Simulation summary

DFT (PBE) run on Pt2Mo-type VNi2 [No. 71], (001) surface, 11.3 Å film finished: DOS near EF (about ±0.2 eV) = 1.200 states/eV per atom
r2SCAN meta-GGA run on GaAl2B2N5 [No. 160], germanium substituting for gallium, 1 in 4 (remark: doubtful: the cell isn't fully relaxed) finished: computed largest Eg near the Fermi energy = 3.247 eV, computed occupied-unoccupied gap = 0.000 eV